Simulation summary

atomic H adsorbed on Mo(321) precovered with 14.4 NH per nm² (1.11 nm² cell) was studied in r2SCAN+rVV10//rev-vdW-DF2 (remark: the same calculation in rev-vdW-DF2 missed its lab check on clean surfaces; the search may have missed a lower arrangement of the layer), where its energy of formation from H₂(g) equals -0.88 eV and its E_ads − E_ads(clean surface), positive if weaker equals 0.02 eV.
Within rev-vdW-DF2, Al(CH₂CHCH₂)(ads) on NiAl(100) with Al termination (remark: this method missed its lab check; some starts fell apart, so it may be short-lived) is found to have an E_form (ref. Al(s), CH₄(g), H₂(g)) of 1.66 eV.
BH* on Ir(100) was studied in optB88-vdW//rev-vdW-DF2 (remark: the same calculation in rev-vdW-DF2 missed its lab check), where its energy of formation from BH₃(g) and H₂(g) equals -2.47 eV.
Within HSE06 hybrid DFT, an interstitial O₂ molecule in a-InGaZnO of composition In:Ga:Zn = 1:4:1 (mean for sites next to voids, Fermi energy at the conduction band edge, with respect to gaseous O₂) (remark: a learned potential made the glass; not checked against measurements, and a related check on crystals missed; without dispersion) is found to have an E_form, charge state 0 of 1.23 eV, an E_form, charge state -1 of 0.39 eV and an E_form, charge state -2 of -0.31 eV.
an O vacancy near the interface of amorphous SiO2 on β-Ga2O3(010) (4.3 Å into the amorphous SiO2 from interface 1, at a site bonded to 2 Si, Fermi level at the VBM of β-Ga2O3, against O2 molecules) was studied in HSE06 hybrid DFT (remark: one site in one model; a nearby site is lower; a lower state of another sort isn't counted; not converged with the cell's size; not checked against measurements), where its E_form(q = +2) equals 0.44 eV.
HCO adsorbed on Rh(111) precovered with 1.3 (Cp) per nm² (1.57 nm² cell) was studied in rev-vdW-DF2 (remark: this method missed its lab check on clean surfaces), where its formation energy relative to CH₄(g), H₂O(g) and H₂(g) equals 1.13 eV.
Within rev-vdW-DF2, SiHCl2 adsorbed on Si-terminated PtSi(011) (axes b < a < c) precovered with 3.8 CH3 per nm² (in-plane cell area 1.58 nm²) (remark: this method missed its lab check on clean surfaces) is found to have a formation energy relative to HCl(g), SiH₄(g) and H₂(g) of -2.66 eV and an E_ads − E_ads(clean surface), positive if weaker of -0.03 eV.
Within HSE06 hybrid DFT, the N dopant at the O site of amorphous Ga-Zn-O with cation ratio Ga:Zn = 5:1 (mean over 11 sites with 3 Ga around the defect's anion, Fermi level at the conduction band minimum, against ½N2 and ½O2) (remark: a learned potential made the glass; not checked against measurements, and a related check on crystals missed; a single hole may be bound too weakly) is found to have an E_form, charge state 0 of 4.61 eV.
Within r2SCAN meta-GGA, Ga_As near the Al₂O₃/In₀.₅Ga₀.₅As(110) interface (0.7 Å into the In0.5Ga0.5As from interface 1, the upper (110) face of In0.5Ga0.5As against Al2O3, at a site bonded to 1 Al + 2 Ga + 1 In, Fermi level at the VBM of In0.5Ga0.5As, against α-Ga and grey As) (remark: one site in one model; not checked against measurements) is found to have an E_form(q = +2) of 0.70 eV and an E_form(q = 0) of 0.17 eV.
near-interface Mg_Al in an a-Al₂O₃/a-InGaZnO₄ stack (0.5 Å into the amorphous Al2O3 from interface 2, at a site bonded to 4 O, Fermi level at the VBM of amorphous InGaZnO4, against hcp Mg and fcc Al) was studied in HISS (remark: one site in one model; not converged with the cell's size; a hybrid's energy for a metal is a doubtful reference; not checked against measurements), where its E_form(q = 0) equals 3.89 eV.
Within HISS, interstitial H near the interface of amorphous Al2O3 on amorphous Si3N4 (3.8 Å into the amorphous Si3N4 from interface 2, bonded to 1 N at charge +1, bonded to 1 Si at charge -1, Fermi level at the VBM of amorphous Si3N4, against H2 molecules) (remark: one site in one model; its rebonding leaves an atom further out short of a bond; the H stays a proton, with its electrons on the stack's own atoms; not checked against measurements) is found to have an E_form(q = 0) of 1.18 eV.
HCOO adsorbed on the Ru(10-15) surface with 1.8 preadsorbed Cp ligands per nm² (in-plane cell area 1.69 nm²) was studied in r2SCAN+rVV10//rev-vdW-DF2 (remark: the same calculation in rev-vdW-DF2 missed its lab check on clean surfaces), where its formation energy relative to H₂O(g), CH₄(g) and H₂(g) equals -0.06 eV.
Within HSE06 hybrid DFT, an O vacancy near the interface of Si2N2O on Si(001) (4.0 Å into the amorphous Si2N2O from interface 1, at a site bonded to 2 Si, Fermi level at the VBM of Si, against O2 molecules) (remark: one site in one model; not checked against measurements) is found to have an E_form(q = +2) of 6.44 eV, an E_form(q = +1) of 6.72 eV and an E_form(q = 0) of 5.52 eV.
C_i near SiO₂/4H-SiC on the polar (0001) and (0001̄) faces (model 3) (0.6 Å into the amorphous SiO2 from interface 2, the C face, (000-1), of 4H-SiC against SiO2, bonded to 1 C + 1 O at charge +2, bonded to 1 C + 1 H + 1 O + 1 Si at charge -2, Fermi level at the VBM of 4H-SiC, against graphite) was studied in HISS (remark: one site in one model; includes a wider rearrangement of the stack; not checked against measurements), where its E_form(q = +2) equals 0.28 eV, its E_form(q = +1) equals 1.48 eV and its E_form(q = 0) equals 1.93 eV.
Within r2SCAN+rVV10//rev-vdW-DF2, atomic O adsorbed on Al/Rh-terminated RhAl(110) precovered with 5.9 Al(CH3) per nm² (1.01 nm² cell) (remark: the same calculation in rev-vdW-DF2 missed its lab check on clean surfaces; an adsorbed state may be short-lived) is found to have an energy of formation from H₂O(g) and H₂(g) of 0.71 eV and an E_ads − E_ads(clean surface), positive if weaker of 1.30 eV.
Within RPBE//rev-vdW-DF2, atomic H adsorbed on Ni-terminated δ-Ni2Si(100) (axes b < a < c) precovered with 2.9 PF3 per nm² (1.05 nm² cell) (remark: the same calculation in rev-vdW-DF2 missed its lab check on clean surfaces) is found to have an energy of formation from H₂(g) of -0.20 eV and an E_ads − E_ads(clean surface), positive if weaker of -0.02 eV.